DFT results

Compound & Space group & Method & Calculated E$_g$ [eV] \\
\hline
NbCo$_3$B$_2$ & P6/mmm, hexagonal & DFT-r2SCAN & 0.00 \\